With PBEsol, we obtain for Y$_2$IrIn (No. 123) a density of electronic states g(E) within roughly 0.2 eV on either side of the Fermi level of 0.607 states/eV per atom, a modulus of rigidity (Hill average) of 26.95 GPa, a polycrystalline Young's modulus (Hill) of 72.92 GPa, a stiffness matrix element C11 of 114.5 GPa, a stiffness matrix element C12 of 71.66 GPa and a stiffness matrix element C13 of 76.91 GPa.
Calculations on Pt2Mo-type MoNi2 (Immm) (-4.5% biaxial strain in the (001) plane) with HSE06 yield a density of electronic states g(E) within roughly 0.2 eV on either side of the Fermi level of 0.386 states/eV per atom, an average electron speed at the Fermi level of 6.174 10⁵ m/s, an E$_{strain}$ of 78.50 meV per atom and an average in-plane stress (σ$_{xx}$ + σ$_{yy}$)/2 (tensile > 0) of -23.74 GPa.